Calculated properties

| Crystal | System | Theory | Remark | Reaction energy of the ligand's uptake [eV] |
|---|---|---|---|---|
| surface-fluorinated monoclinic ZrO2(-111) (F coverage: 18.0 atoms/nm²) | reaction Zr* + NH3(g) → Zr(NH3)* at a top Zr atom (originally bonded to 6 F; already out on the surface, 6.4 Å from its lattice site), reconstructed surface, 1.33 nm² cell | ωB97M-V//r²SCAN+rVV10 | not checked against measurements; includes a rearrangement of the surface; the surface has many rebuilt forms, and lower ones may exist; the surface is metastable, as it has a lower form | -1.44 |
| pristine amorphous Al2O3 surface | reaction Al* + Hacnac(g) → Al(acnac)* + H* (on O) (acnac = 4-iminopent-2-en-2-olate) at a top Al atom (originally bonded to 3 O), lateral cell area of 1.11 nm² | RPBE//r²SCAN+rVV10 | not checked against measurements; one patch of a glass that a learned potential made | -0.90 |
| CdF2(111) surface | reaction CdCl* + F* + SiCl4(g) → CdCl2* + SiFCl3(g) at a top Cd atom (originally bonded to 7 F), lateral cell area of 1.50 nm² | HSE06-D3(BJ)//r²SCAN+rVV10 | not checked against measurements | -1.30 |
| SnF4(001) | reaction Sn(C2H5)* + F* + C2H6(g) → Sn(C2H5)2* + HF(g) at a top Sn atom (originally bonded to 6 F), 1.65 nm² cell | ωB97M-V//r²SCAN+rVV10 | not checked against measurements; a state may be metastable | 1.86 |
| fluorinated beta-Ga2O3(010), 11.6 F/nm² | reaction Ga* + F* + NH3(g) → Ga(NH2)* + HF(g) at a top Ga atom (originally bonded to 3 F and 2 O), lateral cell area of 1.37 nm² | rev-vdW-DF2//r²SCAN+rVV10 | not checked against measurements; the surface is metastable, as it has a lower form | -0.53 |
| amorphous HfOF2 model | reaction HfI3* + F* + SiI4(g) → HfI4* + SiFI3(g) at a top Hf atom (originally bonded to 6 F), lateral cell area of 1.39 nm² | RPBE//r²SCAN+rVV10 | not checked against measurements; a state may be metastable; one site of one small amorphous model | 0.79 |
| CaF2(111) surface | reaction Ca(C2H5)* + F* + C2H6(g) → Ca(C2H5)2* + HF(g) at a top Ca atom (originally bonded to 7 F), lateral cell area of 1.52 nm² | RPBE//r²SCAN+rVV10 | not checked against measurements | 3.62 |
| GaF3(01-12) at its sixfold site | reaction Ga(HCOO)* + F* + HCOOH(g) → Ga(HCOO)2* + HF(g) at a top Ga atom (originally bonded to 6 F), 2.01 nm² cell | rev-vdW-DF2//r²SCAN+rVV10 | not checked against measurements; a state may be metastable | -0.32 |
| MgF2(110) surface | reaction Mg* + F* + Htfac(g) → Mg(tfac)* + HF(g) (tfac = trifluoroacetylacetonate) at a top Mg atom (originally bonded to 5 F), lateral cell area of 1.58 nm² | r²SCAN+rVV10 | not checked against measurements | -0.55 |
| ZrF4 (β polymorph), (100) surface | reaction Zr* + en(g) → Zr(en)* (en = ethylenediamine) at a top Zr atom (originally bonded to 6 F), lateral cell area of 1.54 nm² | ωB97M-V//r²SCAN+rVV10 | not checked against measurements | -2.79 |
| ZrF4 (β polymorph), (-111) surface | reaction Zr(NMe2)* + F* + Ga(NMe2)3(g) → Zr(NMe2)2* + GaF(NMe2)2(g) at a top Zr atom (originally bonded to 6 F), lateral cell area of 1.80 nm² | ωB97M-V//r²SCAN+rVV10 | not checked against measurements; a state may be metastable | 0.53 |
| YF3(010) surface | reaction Y(HCOO)* + F* + HCOOH(g) → Y(HCOO)2* + HF(g) at a top Y atom (originally bonded to 8 F), lateral cell area of 1.66 nm² | r²SCAN+rVV10 | not checked against measurements | -0.23 |
| bare rutile GeO2(110) | reaction Ge(HCOO)3* + HCOOH(g) → Ge(HCOO)4* + H* (on O) at a top Ge atom (originally bonded to 5 O), 1.43 nm² cell | HSE06-D3(BJ)//r²SCAN+rVV10 | not checked against measurements; a state may be metastable; sensitive to the slab's thickness | -0.39 |
| δ-ZnCl2(100) surface | reaction Zn* + Cl* + H2O(g) → Zn(OH)* + HCl(g) at a top Zn atom (originally bonded to 4 Cl), lateral cell area of 1.82 nm² | RPBE//r²SCAN+rVV10 | not checked against measurements | 0.35 |
| (01-12) face of α-AlF3 after addition of one AlF3 formula unit | reaction Al(CH3CN)* + CH3CN(g) → Al(CH3CN)2* at the added Al atom (originally bonded to 5 F), lateral cell area of 1.92 nm² | HSE06-D3(BJ)//r²SCAN+rVV10 | not checked against measurements; a state may be metastable | -1.62 |
| PbF2 (β polymorph), (111) surface | reaction PbBr* + F* + SiBr4(g) → PbBr2* + SiFBr3(g) at a top Pb atom (originally bonded to 7 F), lateral cell area of 1.35 nm² | r²SCAN+rVV10 | not checked against measurements; may include a rearrangement of the surface | -1.23 |
| ZnF2(101) surface | reaction Zn* + F* + Hhfac(g) → Zn(hfac)* + HF(g) at a top Zn atom (originally bonded to 5 F), lateral cell area of 1.32 nm² | ωB97M-V//r²SCAN+rVV10 | not checked against measurements | -0.64 |
| pristine amorphous HfO2 surface | reaction Hf(CF3COO)* + CF3COOH(g) → Hf(CF3COO)2* + H* (on O) at a top Hf atom (originally bonded to 5 O), lateral cell area of 1.19 nm² | ωB97M-V//r²SCAN+rVV10 | not checked against measurements; a state may be metastable; one patch of a glass that a learned potential made | -2.22 |
| BaF2(111) | reaction Ba* + PMe3(g) → Ba(PMe3)* at a top Ba atom (originally bonded to 7 F), 1.48 nm² cell | HSE06-D3(BJ)//r²SCAN+rVV10 | not checked against measurements | -0.66 |
| SrF2(111) | reaction Sr* + en(g) → Sr(en)* (en = ethylenediamine) at a top Sr atom (originally bonded to 7 F), 1.29 nm² cell | HSE06-D3(BJ)//r²SCAN+rVV10 | not checked against measurements | -0.96 |
| α-PdCl2(110) | reaction Pd* + THF(g) → Pd(THF)* at a top Pd atom (originally bonded to 4 Cl), 1.55 nm² cell | HSE06-D3(BJ)//r²SCAN+rVV10 | not checked against measurements; a state may be metastable | 0.06 |
| unpassivated MgO(100) surface | reaction MgCl2* + NMe3(g) → MgCl2(NMe3)* at a top Mg atom (originally bonded to 5 O), lateral cell area of 1.41 nm² | rev-vdW-DF2//r²SCAN+rVV10 | not checked against measurements; a state may be metastable | -0.68 |
| fluorinated (111) facet of bixbyite In2O3 carrying 3.4 F per square nanometre | reaction In(CH3COO)* + F* + CH3COOH(g) → In(CH3COO)2* + HF(g) at a top In atom (originally bonded to 3 O and 3 F), lateral cell area of 1.78 nm² | rev-vdW-DF2//r²SCAN+rVV10 | not checked against measurements; a state may be metastable | 0.00 |